First-principles data

1. orthorhombic gallium(III) selenide [Imm2, orthorhombic], at a temperature of 300 K: r2SCAN+rVV10 median mean free path of heat carriers 44 nm, κ-weighted median phonon speed 1.9 km/s, median lifetime of heat-carrying phonons 23 ps